[optB86b-vdW on r2SCAN geometries] TiSi (space group #62), Sn_Ti defect (remark: not checked against measurements): dissolution energy of Sn with elemental bulk Sn and Ti as reference states = 4.65 eV
[r2SCAN] amorphous In-Ga mixed oxide with a molar In-to-Ga ratio of 1:1, Ga atom (bonded to 5 O; 3.42 Å from the defect) at an O vacancy holding two H (charge 0; as two H on metals; the missing O was bonded to 2 In and 2 Ga; nearest metals Ga at 2.2 Å, Ga at 2.2 Å, In at 2.3 Å, In at 2.8 Å and In at 3.4 Å) (remark: such values missed their lab check; a learned potential made the glass): ⁷¹Ga NMR quadrupolar coupling parameter C_Q = -14.9 MHz, electric field gradient asymmetry parameter = 0.35
[rev-vdW-DF2] reaction Cu(acac)* + H* → Cu* + Hacac* on Al/Cu-terminated η2-CuAl(001) (axes b < c < a), Hacac: acetylacetone (enol), acac: acetylacetonate (remark: this method puts whole depositions too far uphill): energy of reaction with all species adsorbed separately = 0.26 eV
[HISS] c-Si, Pt_Si–B_Si pair, net spin moment: 1 μB for charge 0, 0 μB for charge -1 (remark: from an extrapolated curve; such barriers missed their lab check, and real ones can be far lower): ΔEb for electron capture, q = 0 (classical, from potential energy curves along the configuration coordinate) = 0.37 eV, height of the crossing point above the initial-state minimum in the configuration coordinate diagram, hole capture at q = -1 = 2.33 eV
[HSE06 ΔSCF on r2SCAN+rVV10 geometries] hydroxylated monoclinic (-111) HfO2 with surface densities of 2.3 × 10¹⁴ cm⁻² terminal OH, 2.3 × 10¹⁴ cm⁻² bridging OH and 2.3 × 10¹⁴ cm⁻² H2O, N atom (in C9H17N2Zr; bonded to 2 C and Zr; N-C 1.44 Å, N-Zr 2.08 Å) of the adsorbed product of the step O-H* + ZrCp(NMe2)3 → O-Zr(C5H5)(NMe2)2* + HNMe2, surface coverage 0.76 nm⁻² (remark: its lab check passed, but had no case like this; the product may have lower forms): N 1s binding energy (referenced to the vacuum level of the adsorbate-free surface, calibrated to one measured line) = 402.29 eV
[PBE0-D3(BJ)/SMD//B3LYP-D4] Si–O scission in Si(OH)3-OH by NH3(aq), 3 additional explicit water molecules, 1 M etchant, associative mechanism (remark: this method missed its lab check): ΔG of the product complex vs. separated reactants (25 °C) = 71.5 kJ/mol
[LAK on r2SCAN geometries] amorphous Ga-Zn mixed oxide with a molar Ga-to-Zn ratio of 2:1, O atom (bonded to 3 Ga; to 3 Ga and 1 Zn without the defect; 2.28 Å from the defect) at interstitial H (charge -1; as a hydroxyl; nearest metals Ga at 2.4 Å, Zn at 2.4 Å, Zn at 2.5 Å, Ga at 3.0 Å and Ga at 3.4 Å) (remark: such values missed their lab check; a learned potential made the glass; metals trap two of the electrons; includes a lasting rearrangement of the glass): ¹⁷O QCC (C_Q) = 4.47 MHz
[HSE06] Si vacancy with added H near the interface of SiO2 on Si0.75Ge0.25(001) strained to Si, z = 3.5 Å into Si0.75Ge0.25, with z = 0 at interface 1 (remark: one site in one model; one charge is only metastable; the defect moves or rebonds away from this site; this method missed its lab check): Et − Ev (+1/0), Si0.75Ge0.25 = -0.29 eV
[HSE06] V_In near the Al2O3/In0.5Ga0.5As(110) interface, 2.6 Å deep in In0.5Ga0.5As at the lower interface 2, In0.5Ga0.5As(110)/Al2O3, 4 As neighbours (remark: one site in one model; one charge is only metastable; includes a wider rearrangement of the stack; the carrier is trapped on other atoms nearby; the defect moves or rebonds away from this site; not converged with the cell's size; a charge may be bound only by the small cell; an unsure charge correction; this method missed its lab check; includes rebonding): vertical transition level relative to the valence band maximum of In0.5Ga0.5As, q = -2 → -3 = 1.43 eV, reorganization energy in the final charge state, q = -2 → -3 = 0.86 eV, vertical transition level relative to the valence band maximum of In0.5Ga0.5As, q = -3 → -2 = 0.01 eV, reorganization energy in the final charge state, q = -3 → -2 = 0.56 eV, mass-weighted structural difference between the equilibrium geometries in charge states -2 and -3 = 5.5 amu^½ Å
[HSE06] zircon-type ZrSiO4, N_O–F_O pair, charge +1, spin 1/2, about Cs symmetry, nucleus: Zr with 6 O at 2.07 to 2.25 Å, 1 N at 2.22 Å and 1 F at 2.61 Å, 2.22 Å from the atom with the most spin (remark: the isotropic part is numerically unsure by about 3 MHz; the isotropic part lacks core polarization): smallest-magnitude principal value of the ⁹¹Zr hyperfine tensor = 12.6 MHz, intermediate-magnitude principal value of the ⁹¹Zr hyperfine tensor = 14.1 MHz, ⁹¹Zr principal hyperfine coupling constant of largest magnitude = 16.5 MHz
[r2SCAN] zinc-blende GaP (space group F-43m), O on P's site, charge 0, C3v symmetry, atom: the defect's O, with 3 Ga as neighbours: Einstein frequency along the stiffest axis (all other atoms fixed) = 387 cm^-1, Einstein wavenumber along the intermediate principal axis (all other atoms fixed) = 386 cm^-1, lowest principal Einstein frequency of the atom with the rest of the lattice held fixed = 197 cm^-1
[HSE06 on r2SCAN geometries] amorphous In-Ga-Zn oxide (In:Ga:Zn = 2:3:1), O atom (bonded to 1 In and 2 Ga; 2.74 Å from the defect) (the lower in coupling of 2 such) at interstitial H (charge -1; as H on metal; nearest metals In at 1.9 Å, In at 2.0 Å, Ga at 3.0 Å, Ga at 3.2 Å and In at 3.4 Å) (remark: such values missed their lab check; a learned potential made the glass; the structure isn't a minimum in HSE06; usually not the lowest form at this charge): ¹⁷O QCC (C_Q) = 3.85 MHz
[r2SCAN+rVV10] α-cristobalite SiO2(101) with a single-silanol density of 4.9 nm⁻², reaction Sn-O-H* + SiH(NMe2)3 → Sn-O-SiH(NMe2)2* + HNMe2 (next cycle's ligand exchange; following O-H* + SnCl4 → O-SnCl3* + HCl and then O-SnCl3* + H2O → O-SnCl2(OH)* + HCl and then O-SnCl2(OH)* + H2O → O-SnCl(OH)2* + HCl and then O-SnCl(OH)2* + H2O → O-Sn(OH)3* + HCl; the grafted Sn is bonded to one O and one OH of the surface), simulation cell of area 1.63 nm² (remark: this method missed its lab check on barriers; a lower path may exist; the barrier may be largely the molecule's release from another site; the starting surface has a lower form): barrier height ΔE‡ referenced to the adsorbed reactant state = 0.56 eV, E(TS) − E(separated reactants) = -0.64 eV, reverse barrier from the adsorbed products = 1.46 eV, overall barrier Eb (biggest climb from any state to a downstream state, up to and including desorption) = 0.74 eV
[r2SCAN+rVV10] initially bare tetragonal SrTiO3(001), TiO2-ended, after replacing 5.0 O per nm² by 2 F each, 1.21 nm² cell (remark: a rebuilt layer, which a real surface needn't reach; the slab may be too thin): initial mean Bader charge of surface Ti later bonded to 3 added F = 2.29 e, mean net atomic charge (Bader) after modification, surface Ti with 3 added F neighbours = 2.36 e, initial mean bond distance to back-bonded O neighbours, intact bonds, for surface Ti that takes up 3 added F = 1.916 Å, ⟨d(Ti–O)⟩ of the intact back bonds after modification for surface Ti bonded to 3 of the added F atoms = 1.853 Å
[optB88-vdW//rev-vdW-DF2] MoO2Br2 adsorbate on Mo5Si3(110), Si-terminated (remark: the same calculation in rev-vdW-DF2 missed its lab check): adsorption energy ΔE_ads (exothermic negative) = -2.85 eV, formation energy ΔEf with respect to solid molybdenum and gaseous HBr, H2O and H2 = -3.82 eV
[LC-ωPBE-D3(BJ)/SMD//B3LYP-D4] rupture of the Ga–As bond of Ga(OH)2(H2O)-AsH2 (a molecular model of GaAs) on attack by acetic acid in water, 3 additional explicit water molecules, 1 M etchant, pathway in which the metal first binds the incoming group (remark: this method missed its lab check; includes the metal's uptake of water; the metal may hold too few waters): ΔG for forming the first intermediate, with the bond unbroken and a new non-water ligand on the metal, from the separate reactants at 25 °C = -15.7 kJ/mol, Gibbs free energy of the second transition state (H transfer) relative to the separated reactants at 25 °C = 44.9 kJ/mol